First-principles data

Crystal	Functional	Remark	Result
P63/mmc Zr(0001) on Pa-3 PdSb2(100)	r²SCAN+rVV10	-	work of separation W_sep 2.76 J/m2; closest atomic contact across the interface 2.79 Å; work function of the film minus that of the substrate -0.263 eV
Ni3N(0001)/Ru(0001) interface	r²SCAN+rVV10	-	work of separation W_sep 5.35 J/m2; closest atomic contact across the interface 2.55 Å; work function of the film minus that of the substrate 0.0435 eV
PrOCl(001)/AgScSe2(0001) interface, lattice match 2	r²SCAN+rVV10	-	work of separation W_sep 0.405 J/m2; closest atomic contact across the interface 2.53 Å; potential step due to the interface dipole -0.606 eV
RbCl(100)/AgScO2(01-12) interface	r²SCAN+rVV10	-	work of separation W_sep 0.460 J/m2; closest atomic contact across the interface 2.74 Å; potential step due to the interface dipole -0.885 eV
Pnma BaI2(100) on C2/c BiVO4(010)	r²SCAN+rVV10	-	work of separation W_sep 0.370 J/m2; closest atomic contact across the interface 2.94 Å; potential step due to the interface dipole 0.287 eV
ThSe2(101)/Cu2O(110) interface	r²SCAN+rVV10	-	work of separation W_sep 1.01 J/m2; closest atomic contact across the interface 2.13 Å; potential step due to the interface dipole 0.225 eV
ZrRu(100)/TbAs(100) interface	r²SCAN+rVV10	-	work of separation W_sep 2.64 J/m2; closest atomic contact across the interface 2.47 Å; work function of the film minus that of the substrate 0.0338 eV
MgV2O6(201)/hexagonal MoTe2(0001) interface	r²SCAN+rVV10	-	work of separation W_sep 0.299 J/m2; closest atomic contact across the interface 3.08 Å; potential step due to the interface dipole 1.43 eV
TiSi(210)/cubic TaN(100) interface	r²SCAN+rVV10	-	work of separation W_sep 2.16 J/m2; closest atomic contact across the interface 2.21 Å; work function of the film minus that of the substrate 1.38 eV
δ-NbN(100)/AlGaN2(010) [wurtzite (10-10)] interface	r²SCAN+rVV10	this method failed a lab check: work of separation	work of separation W_sep 1.93 J/m2
ZnSe(110)/hexagonal BN(0001) interface	r²SCAN+rVV10	-	work of separation W_sep 0.241 J/m2; closest atomic contact across the interface 3.37 Å; potential step due to the interface dipole 0.198 eV
Fm-3m TiN(100) on R-3m Ba2PCl(10-14)	r²SCAN+rVV10	this method failed a lab check: work of separation	work of separation W_sep 0.741 J/m2
HfMo2(100)/Bi2SiO5(100) interface	r²SCAN+rVV10	this method failed a lab check: work of separation	work of separation W_sep 4.25 J/m2
Nb2C(100)/TiSi(110) interface	r²SCAN+rVV10	-	work of separation W_sep 3.28 J/m2; closest atomic contact across the interface 2.09 Å; work function of the film minus that of the substrate -0.482 eV
Li2S(110)/cubic La2O3(110) interface	r²SCAN+rVV10	-	work of separation W_sep 1.18 J/m2; closest atomic contact across the interface 1.89 Å; potential step due to the interface dipole 2.20 eV
Nb(110)/perovskite CaSnO3(010) interface, lattice match 4	r²SCAN+rVV10	this method failed a lab check: work of separation	work of separation W_sep 3.86 J/m2
LaRh2(111)/LiCoO2(0001) interface	r²SCAN+rVV10	this method failed a lab check: work of separation	work of separation W_sep 2.17 J/m2
ZrSi2(021)/SrCuAs(11-20) interface, lattice match 3	r²SCAN+rVV10	this method failed a lab check: work of separation	work of separation W_sep 1.44 J/m2
Mg(0001)/Bi2Te3(0001) interface	r²SCAN+rVV10	this method failed a lab check: work of separation	work of separation W_sep 0.527 J/m2
Ho(10-11)/Nb2Se3(10-1) interface	r²SCAN+rVV10	-	work of separation W_sep 2.55 J/m2; closest atomic contact across the interface 2.80 Å; work function of the film minus that of the substrate -1.55 eV
Mo(110)/TiSi2(010) [Cmcm] interface, lattice match 2	r²SCAN+rVV10	-	work of separation W_sep 4.94 J/m2; closest atomic contact across the interface 2.44 Å; work function of the film minus that of the substrate 0.447 eV
TiO(001)/BiGaO3(001) interface	r²SCAN+rVV10	this method failed a lab check: work of separation	work of separation W_sep 2.73 J/m2
Ta2O5(100)/ScAl3N4(010) [wurtzite (11-20)] interface	r²SCAN+rVV10	-	work of separation W_sep 2.73 J/m2; closest atomic contact across the interface 1.86 Å; potential step due to the interface dipole 2.05 eV
MgTiO3(10-14)/LiAlGe(110) interface	r²SCAN+rVV10	-	work of separation W_sep 1.03 J/m2; closest atomic contact across the interface 1.81 Å; potential step due to the interface dipole -0.158 eV
CoAl(110)/Th(111) interface, lattice match 3	r²SCAN+rVV10	-	work of separation W_sep 3.03 J/m2; closest atomic contact across the interface 2.56 Å; work function of the film minus that of the substrate 1.43 eV
P-3m1 Pr2O3(0001) on Fm-3m LiH(100)	r²SCAN+rVV10	-	work of separation W_sep 0.661 J/m2; closest atomic contact across the interface 1.95 Å; potential step due to the interface dipole -0.232 eV
Sm(0001)/LaMg2(111) interface	r²SCAN+rVV10	-	work of separation W_sep 2.07 J/m2; closest atomic contact across the interface 3.35 Å; work function of the film minus that of the substrate -0.450 eV
Sc2C(0001)/monoclinic Al2O3(100) interface	r²SCAN+rVV10	this method failed a lab check: work of separation	work of separation W_sep 1.13 J/m2
Pb(100)/CuCl(100) interface	r²SCAN+rVV10	this method failed a lab check: work of separation	work of separation W_sep 0.494 J/m2
P6/mmm ThIr5(10-10) on P-3m1 PtSe2(0001)	r²SCAN+rVV10	-	work of separation W_sep 2.10 J/m2; closest atomic contact across the interface 2.45 Å; work function of the film minus that of the substrate -1.18 eV
Nb5N6(0001)/Cu(111) interface	r²SCAN+rVV10	-	work of separation W_sep 2.47 J/m2; closest atomic contact across the interface 2.71 Å; work function of the film minus that of the substrate -1.36 eV
Ag(001) on La2SiO5(−101) (X1 oxyorthosilicate structure)	r²SCAN+rVV10	this method failed a lab check: a work of adhesion's change between two substrates	work of separation W_sep 0.750 J/m2; work of adhesion Wad (at most 2γ_metal) 0.748 J/m2; Young contact angle θY 115 degrees